Calculated properties

Within vdW-DF-cx, ZrMoTiTe6 (No. 146) (remark: doubtful: it includes the strain energy of another functional's geometry) is found to have an energy of mixing from Mo2TiTe6 and Zr2TiTe6 in the R-3 structure of 34.28 meV/atom.